First-principles data

crystal & system & theory & remark & result \\
\hline
aqueous complexation reaction [Ga(H$_2$O)$_6$]³⁺ + C$_7$H$_5$N$_2$⁻ = [Ga(C$_7$H$_6$N$_2$)(OH)(H$_2$O)$_4$]²⁺ + H$_2$O & ligand, in any protonation state: benzimidazole & LC-ωPBE-D3(BJ)/SMD//B3LYP-D4 with no outer waters & the same calculation in ωB97M-V/SMD missed its lab check; the method's mean absolute error on like measurements is 10.4 log units & log10 K$_{assoc}$ at T = 25 °C 26.3 \\
complexation equilibrium [Au(C$_2$H$_5$NO$_2$)(OH)(H$_2$O)$_2$]²⁺ + C$_2$H$_4$NO$_2$⁻ ⇌ [Au(C$_2$H$_4$NO$_2$)$_2$]⁺ + 3 H$_2$O in water & ligand, in any protonation state: glycinate & ωB97M-V/SMD//B3LYP-D4 with no outer waters & this method missed its lab check; the method's mean absolute error on like measurements is 9.3 log units & log10 K$_{assoc}$ at T = 25 °C 35.4; standard-state reaction Gibbs free energy (25 °C) -201.8 kJ/mol \\
the aqueous equilibrium [Co(C2H8N2)(H2O)4]³⁺ + C2H8N2 ⇌ [Co(C2H8N2)2(H2O)2]³⁺ + 2 H2O & ligand, in any protonation state: ethylenediamine & ωB97M-V/SMD//B3LYP-D4 with no outer waters & this method missed its lab check; the method's mean absolute error on like measurements is 9.3 log units & log10 K$_{assoc}$ at T = 25 °C 24.4; standard-state reaction Gibbs free energy (25 °C) -139.1 kJ/mol \\
the aqueous equilibrium [Pd(C2H3N3)(H2O)3]²⁺ + C2H3N3 ⇌ [Pd(C2H3N3)2(H2O)2]²⁺ + H2O & ligand, in any protonation state: 1,2,4-triazole & PBE0-D3(BJ)/SMD//B3LYP-D4 with no outer waters & the same calculation in ωB97M-V/SMD missed its lab check; the method's mean absolute error on like measurements is 10.0 log units & log10 K$_{assoc}$ at T = 25 °C 9.4 \\
the aqueous equilibrium [VO(H2O)5]²⁺ + SO4²⁻ ⇌ [VO(SO4)(H2O)4] + H2O & ligand, in any protonation state: sulfate & ωB97M-V/SMD//B3LYP-D4 with no outer waters & this method missed its lab check; the method's mean absolute error on like measurements is 9.3 log units & log10 K$_{assoc}$ at T = 25 °C 14.6; standard-state reaction Gibbs free energy (25 °C) -83.6 kJ/mol \\
[Rh(H$_2$O)$_6$]³⁺(aq) + SO$_4$²⁻(aq) ⇌ [Rh(SO$_4$)(H$_2$O)$_5$]⁺(aq) + H$_2$O & ligand, in any protonation state: sulfate & LC-ωPBE-D3(BJ)/SMD//B3LYP-D4 with no outer waters & the same calculation in ωB97M-V/SMD missed its lab check; the method's mean absolute error on like measurements is 10.4 log units & log10 K$_{assoc}$ at T = 25 °C 20.2 \\
complexation reaction [Bi(C$_2$O$_4$)(H$_2$O)$_6$]⁺ + C$_2$O$_4$²⁻ → [Bi(C$_2$O$_4$)$_2$(H$_2$O)$_3$]⁻ + 3 H$_2$O in water & ligand, in any protonation state: oxalate & r2SCAN-D4/SMD//B3LYP-D4 with no outer waters & the same calculation in ωB97M-V/SMD missed its lab check; the method's mean absolute error on like measurements is 10.1 log units & log10 K$_{assoc}$ at T = 25 °C 15.4 \\
aqueous complex formation ([Ba(H$_2$O)$_9$]^2+ + H$_2$PO$_4$^- = [Ba(H$_2$PO$_4$)(H$_2$O)$_8$]^+ + H$_2$O) & ligand, in any protonation state: phosphate & PBE0-D3(BJ)/SMD//B3LYP-D4 with no outer waters & the same calculation in ωB97M-V/SMD missed its lab check; the method's mean absolute error on like measurements is 10.0 log units & log10 K$_{assoc}$ at T = 25 °C 0.1 \\
aqueous complexation of [Hg(C$_2$H$_8$N$_2$)(H$_2$O)$_3$]²⁺ by C$_2$H$_8$N$_2$ yielding [Hg(C$_2$H$_8$N$_2$)$_2$]²⁺ + 3 H$_2$O & ligand, in any protonation state: ethylenediamine & DLPNO-CCSD(T)/CBS//B3LYP-D4 plus ωB97M-V/SMD solvation with no outer waters & the same calculation in ωB97M-V/SMD missed its lab check; the method's mean absolute error on like measurements is 9.5 log units & log10 K$_{assoc}$ at T = 25 °C 20.1 \\
binding of C$_3$H$_2$O$_4$²⁻ to [In(C$_3$H$_2$O$_4$)$_2$(H$_2$O)$_2$]⁻ in water to give [In(C$_3$H$_2$O$_4$)$_3$]³⁻ and 2 H$_2$O & ligand, in any protonation state: malonate & r2SCAN-D4/SMD//B3LYP-D4 with no outer waters & the same calculation in ωB97M-V/SMD missed its lab check; the method's mean absolute error on like measurements is 10.1 log units; a structure keeps a stray imaginary mode & log10 K$_{assoc}$ at T = 25 °C 11.8 \\
binding of C$_2$H$_7$NO to [Rh(H$_2$O)$_6$]³⁺ in water to give [Rh(C$_2$H$_7$NO)(H$_2$O)$_4$]³⁺ and 2 H$_2$O & ligand, in any protonation state: ethanolamine & ωB97M-V/SMD//B3LYP-D4 with no outer waters & this method missed its lab check; the method's mean absolute error on like measurements is 9.3 log units; a structure keeps a stray imaginary mode & log10 K$_{assoc}$ at T = 25 °C 18.2; standard-state reaction Gibbs free energy (25 °C) -103.8 kJ/mol \\
aqueous complexation reaction [Rh(H$_2$O)$_6$]³⁺ + NO$_3$⁻ = [Rh(NO$_3$)(H$_2$O)$_5$]²⁺ + H$_2$O & ligand, in any protonation state: nitrate & ωB97M-V/C-PCM//B3LYP-D4 with no outer waters & the same calculation in ωB97M-V/SMD missed its lab check & log10 K$_{assoc}$ at T = 25 °C 12.2 \\
the aqueous equilibrium [Sn(H2O)5]²⁺ + NH3 ⇌ [Sn(NH3)(H2O)4]²⁺ + H2O & - & ωB97M-V/C-PCM//B3LYP-D4 with no outer waters & the same calculation in ωB97M-V/SMD missed its lab check & log10 K$_{assoc}$ at T = 25 °C 7.1 \\
aqueous equilibrium [Mn(SO4)(H2O)5] + SO4²⁻ ⇌ [Mn(SO4)2(H2O)4]²⁻ + H2O & ligand, in any protonation state: sulfate & PBE0-D3(BJ)/SMD//B3LYP-D4 with no outer waters & the same calculation in ωB97M-V/SMD missed its lab check; the method's mean absolute error on like measurements is 10.0 log units & log10 K$_{assoc}$ at T = 25 °C 7.7 \\
NH$_3$ binding to [Rh(H$_2$O)$_6$]³⁺ in water (giving [Rh(NH$_3$)(H$_2$O)$_5$]³⁺ + H$_2$O) & - & PBE0-D3(BJ)/SMD//B3LYP-D4 with no outer waters & the same calculation in ωB97M-V/SMD missed its lab check; the method's mean absolute error on like measurements is 10.0 log units & log10 K$_{assoc}$ at T = 25 °C 15.5 \\
the aqueous equilibrium [Ce(H2PO4)(H2O)7]²⁺ + H2PO4⁻ ⇌ [Ce(H2PO4)2(H2O)6]⁺ + H2O & ligand, in any protonation state: phosphate & ωB97M-V/SMD//B3LYP-D4 with 12 explicit outer waters & this method missed its lab check; the method's mean absolute error on like measurements is 2.5 log units & log10 K$_{assoc}$ at T = 25 °C 4.3; standard-state reaction Gibbs free energy (25 °C) -24.7 kJ/mol \\